DFT results

1. scandium silicide Sc5Si3 [P63/mcm, hexagonal]: hybrid DFT (HSE06) N(E) within ~0.4 eV of E_F 0.444 states/eV per atom
2. Zr-Pd-Zn compound ZrPd2Zn2 [P4/mbm, tetragonal], (100) surface, t_film = 11.0 Å: DFT-PBEsol N(E) within ~0.2 eV of E_F 0.694 states/eV per atom
3. Ba2La2CoTe2O12 [R-3, rhombohedral]: r2SCAN+rVV10 average electron effective mass 3.46 m_e
4. tantalum bismuth sulfide Ta3Bi2S6 [P63/mcm, hexagonal], point defect Fe_Bi, substitution level 1/8: hybrid DFT (HSE06) (remark: doubtful: the k-mesh, or the interpolation on it, may be too coarse) net spin magnetic moment per cell 3.476 μ_B
5. Fe-Co-Pt compound Fe2CoPt [I-4m2, tetragonal], (100) surface, t_film = 3.6 Å: DFT (r2SCAN) surface energy γ 2.2 J m-2
6. LaInOSe2 (100) surface [P4/nmm, tetragonal], t_film = 6.1 Å: DFT-PBEsol VBM depth below vacuum 4.2 eV
7. Hf3C2Si [P63/mmc, hexagonal], point defect V_Hf[0] (6-fold site), pure-element reservoirs, 36-atom supercell: DFT-PBEsol defect formation energy 8.0 eV
8. Ti-Nb-Ga compound TiNb6Ga [Amm2, orthorhombic], point defect Mn_Ti, substitution level 1/4: hybrid DFT (HSE06) substitution energy 2.2 eV
9. strontium magnesium bismuth phosphide Sr4Mg2BiP3 [Cm, monoclinic]: DFT-PBEsol calculated energy band gap 0.6 eV
10. magnesium tin zinc oxide Mg3Sn2ZnO6 [Pm, monoclinic], point defect N_O (next to 1 Mg and 3 Sn), substitution level 1/24: RS-DDH (remark: doubtful: the moment doesn't fit the electron count, so bands are partly filled on this k-mesh) calculated largest spacing between adjacent energy levels near the Fermi level 1.863 eV, calculated E_gap (HOMO-LUMO) 0.000 eV, net spin magnetic moment per cell 0.500 μ_B, maximum local spin moment 0.182 μ_B
11. Li4YLu3Pt4Ge4 [P-43m]: DFT-PBEsol calculated energy band gap 0.4 eV
12. C15 NbCr2 [Fd-3m, cubic]: SOGGA N(E) within ~0.4 eV of E_F 1.116 states/eV per atom
13. La-Sc-Ag-Ga compound LaScAgGa [F-43m, cubic], (110) surface, t_film = 10.1 Å: DFT-PBEsol electron work function 3.1 eV
14. Mn4Ru4Rh4Si3Ge [P-43m]: DFT (r2SCAN) N(E) within ~0.4 eV of E_F 0.454 states/eV per atom, spin polarization around the Fermi energy 89.16 %, maximum local spin moment 3.640 μ_B
15. BaHfP2 [R-3m], (11-20) surface, 5.8 Å film: DFT-PBEsol electron work function 3.4 eV
16. InGeO3 [P-31m], Sn substituting for Ge, 1 in 6: PBEsol+D3 (remark: doubtful: it includes the strain energy of another functional's geometry) substitution energy 0.6 eV
17. scandium thiophosphate, 2D sheet: hybrid DFT (HSE06) a 6.239 Å, unit-cell parameter b 6.534 Å, thickness t measured between outermost atomic centres 4.867 Å
18. calcium magnesium carbide Ca5Mg3C16 [Fmmm, orthorhombic]: PET-OMAD-S (machine-learned potential) (remark: doubtful: the cell and its end members may not have kept one structure) ΔE_mix vs. P42/mnm MgC2 and P42/mnm CaC2 11.75 meV/atom
19. HfTiMo2N4 [C2/m], (010) surface, 7.2 Å film: hybrid DFT (HSE06) calculated energy band gap 0.0 eV
20. Pt-Ni-Al compound PtNiAl3 [P3m1, trigonal], point defect V_Al[0] (site 1 of 9), supercell of 45 atoms: DFT (r2SCAN) N(E) within ~0.4 eV of E_F 0.262 states/eV per atom
21. Mg-Au-Ag compound Mg2Au2Ag3 [C2/m, monoclinic]: MS0 N(E) within ~0.2 eV of E_F 0.256 states/eV per atom
22. Au-Cd-In-Ga compound Au7CdInGa2 [C2, monoclinic]: DFT-PBEsol average distance from In to its 8 nearest neighbors 3.001 Å, average distance from Cd to its 8 nearest neighbors 2.927 Å
23. ordered FrBr0.8I0.2 (100) surface [Immm, orthorhombic], t_film = 10.5 Å: TASK (remark: doubtful: the result may have an error that comes from the set-up or the analysis) calculated minimum vertical band gap 5.318 eV
24. YbFe2 [P63/mmc], (10-10) surface, 8.6 Å film: optPBE-vdW (remark: 4f moments left out) total magnetic moment per atom 1.3 μ_B/atom